Computed values

When a surface Hf atom (bonded to 6 O, and to Cl of the adsorbate; 3.1 Å below the adsorbate-free surface's top heavy atom) beside intact adsorbed SiCl4 on amorphous HfO2 surface at a coverage of 6.7 OH per nm² (adsorbed at a surface density of 0.84 × 10¹⁴ per cm²) is calculated with r²SCAN ΔSCF on r²SCAN+rVV10 geometries (remark: its lab check passed, but had no case like this; one small patch, and a learned potential made the glass; at best metastable, as a reacted form is lower; less sure for a transition metal in a compound), the hafnium 4f7/2 core-electron binding energy shift (ΔCEBE) from the same level in the substrate is 0.56 eV, the Hf 4f7/2 core-level shift excluding final-state screening, relative to the same line of the substrate is 0.53 eV and the final-state contribution to the Hf 4f7/2 core-level shift relative to the substrate peak is 0.03 eV.